Calculated properties

PdGe, (001) film, about 10 Å thick by GGA-PBE → electron work function 4.52 eV
KCl, (110) film, about 9 Å thick, with Na for the outermost K by GGA-PBEsol → mean NN distance 2.835 angstrom, thickness between the outermost atoms 6.214 angstrom, dNN between a substituted site and the rest of the film 2.722 angstrom
Ba2SrPbF4Cl2I2 (space group Pm) by GGA-PBEsol (remark: doubtful) → CBM effective mass 1.22 mₑ
2H-TaS2, Bi_{S} defect, 1 in 16 by MACE-MPA-0 (machine-learned potential) (remark: doubtful: it includes the strain energy of another functional's geometry) → energy of substitution 1.24 eV
Hg2PBr (space group R3m), sheet, 1 layer by PBE+D3(BJ) → formation enthalpy -0.03 eV/atom
chalcopyrite CuGaSe2, (110) slab, 7.9 Å film by GGA-PBEsol → surface energy γ 0.43 J/m²
Heusler TiCo2Sn, (110) slab, 8.5 Å film by CHGNet 0.3.0 (machine-learned potential) → surface energy γ 0.62 J/m²
Ga5AlP6 (space group P3m1), neutral Ga vacancy (site 1 of 5), 48-atom cell by LDA → largest atomic spin magnetic moment 0.382 μB
SrMgO2 (space group Pnma), (001) surface, 5.4 Å film by SevenNet-l3i5 (machine-learned potential) → surface energy γ 0.99 J/m²
Hg2ZnTe3 (space group Imm2), (010) slab, 13.7 Å film by GGA-PBE → mean NN distance 2.734 angstrom, geometric slab thickness excluding atomic radii 11.68 angstrom, separation of the closest pair of atoms 2.648 angstrom
Sc4InN5 (space group I4/m) by PET-OMat-S (machine-learned potential) → isotropic shear modulus μ (Hill approximation) 129.2 GPa, E_VRH 314.0 GPa, elastic stiffness constant C11 341.3 GPa, elastic stiffness constant C12 100.3 GPa, elastic stiffness constant C13 109.1 GPa, elastic stiffness constant C33 331.5 GPa
Cd2SeTe (space group P3m1), (11-20) slab, 6.7 Å film by HSE06@PBE → E_vac − E_CBM 3.63 eV
In2AlNP2 (space group P3m1) by MACE-MPA-0 (machine-learned potential) → elastic stiffness constant C44 26.02 GPa, Poisson's ratio (Voigt–Reuss–Hill average) 0.317, empirically predicted hardness HV 5.124 GPa, longitudinal wave velocity of the polycrystalline aggregate 5.350 km/s, polycrystalline transverse sound velocity 2.768 km/s, ΘD (elastic) 335.5 K
Ga6PAs5 (space group P3m1) by r²SCAN+D3(BJ) → calculated widest DOS gap near the Fermi level EF 1.069 eV, calculated energy of the lowest unoccupied state relative to the highest occupied state 1.069 eV
Cd2SeS (space group P-4m2) by SevenNet-0 (machine-learned potential) → compression modulus 47 GPa
Sn3Ge3N8 (space group P-6), S substituting for N (next to 3 Sn), 1 in 16 by MACE-MPA-0 (machine-learned potential) → energy of substitution 0.07 eV
Ti8AlVC3N3 (space group P3m1) by PET-OMAD-S (machine-learned potential) → elastic stiffness constant C44 68.32 GPa, ω_max(Γ) of the simulation cell 671.8 1/cm, ΔE_mix vs. P3m1 Ti8Al2C3N3 and P3m1 Ti8V2C3N3 3.006 meV atom⁻¹
BaSrCd4P4 (space group P-1), Se_{P} defect (site 1 of 2), 1 in 12 by r²SCAN+D3(BJ)-ATM → calculated widest DOS gap near the Fermi level EF 1.089 eV, calculated energy of the lowest unoccupied state relative to the highest occupied state 0.000 eV
Ba2PCl (space group R-3m), (11-20) slab, 6.9 Å film by HSE06@PBE → calculated minimum vertical band gap 1.268 eV
Ta3WMo2 (space group Amm2), neutral W-on-Ta antisite (next to 4 Mo, 6 Ta and 4 W), 24-atom cell by GGA-PBEsol → average DOS within approximately ±0.4 eV of the Fermi level 0.625 states/eV per atom
Cu2Sb (space group P4/nmm), (001) slab, 6.2 Å film by PET-OMAD-S (machine-learned potential) → surface energy γ 0.49 J/m²
GeSi5P8 (space group Pm) by PET-OMat-S (machine-learned potential) → cell volume per atom 20.7 Å³ per atom
W3MoS8 (space group P-6m2), Sc substituting for Mo, 1 in 4 by rVV10 (remark: doubtful) → energy of substitution 0.35 eV
LiCrPBr (space group P3m1), (11-20) slab, 5.3 Å film by GGA-PBEsol → mean NN distance 2.348 angstrom, geometric slab thickness excluding atomic radii 4.649 angstrom, separation of the closest pair of atoms 2.203 angstrom
Zr2Ta5C7 (space group P-1), neutral V_{C} defect (site 3 of 4), 28-atom cell by GGA-PBE → average DOS within approximately ±0.4 eV of the Fermi level 0.287 states/eV per atom
LuNi2B2C (space group I4/mmm), (100) slab, 8.7 Å film by MACE-MPA-0 (machine-learned potential) → surface energy γ 2.06 J/m²
BaSrZn2O2S2 (space group Amm2), (010) slab, 9.6 Å film by GGA-PBE → E_vac − E_CBM 1.97 eV
GeSiO4 (space group P-421m), (001) slab, 5.6 Å film by PBE+D3 → ionization potential (IP) 7.94 eV
Ge5Si (space group R3), Ga_{Si} defect (site 2 of 2), 1 in 4 by r²SCAN (remark: doubtful: it includes the strain energy of another functional's geometry) → energy of substitution 0.04 eV
Ba3ZrSnO7 (space group I4mm), neutral V_{O} defect (next to 1 Sn), 24-atom cell by GGA-PBE → calculated widest DOS gap near the Fermi level EF 1.021 eV, calculated energy of the lowest unoccupied state relative to the highest occupied state 1.021 eV
Hf2ZrS2Se4, Nb_{Hf} defect (next to 1 S and 5 Se) in a sheet, 1 in 6 by HSE06 → ionization potential (IP) 5.87 eV
Sb2Te3 (space group Pnma), sheet, 1 layer by LDA → E_vac − E_CBM 4.32 eV